Computed values

- CaMnSi [P4/nmm]: PBE (remark: doubtful: it includes the strain energy of another functional's geometry) formation energy -0.37 eV/atom
- Pd4Te7S [R3]: PET-OMat-S (machine-learned potential) formation energy -0.28 eV/atom
- Si8Ge3C3Sn2 [P3m1]: PBE formation energy 0.50 eV/atom
- GeSi2C2Sn [P3m1]: PBE (remark: doubtful: it includes the strain energy of another functional's geometry) formation energy 0.52 eV/atom
- Au3In [Pmmn]: vdW-DF-cx (remark: doubtful: it includes the strain energy of another functional's geometry) formation energy -0.13 eV/atom
- Fe2P-type Pt2Ge: r2SCAN formation energy -0.36 eV/atom
- CrFe4B2Si [I4/mcm]: TPSS (remark: doubtful: it includes the strain energy of another functional's geometry) formation energy -0.35 eV/atom
- InSbSeTe2 [R3m]: LDA (remark: doubtful: it includes the strain energy of another functional's geometry) formation energy -0.26 eV/atom
- TiSe [P63/mmc]: PBEsol formation energy -1.21 eV/atom; vs experimental value: TiSe (phase not stated): formation enthalpy -222 kJ/mol (298.15 K, provisional value, uncertainty 42 kJ/mol, phase homogeneity range uncertain, calorimetry)
- Li4Zn3CdAs4 [P-43m]: rSCAN (remark: doubtful: it includes the strain energy of another functional's geometry) formation energy -0.60 eV/atom
- HgB2CSi [Pmn21]: LDA formation energy 0.46 eV/atom
- InGaAlAs3 [P3m1]: MACE-MPA-0+D3(BJ) (machine-learned potential) formation energy -0.28 eV/atom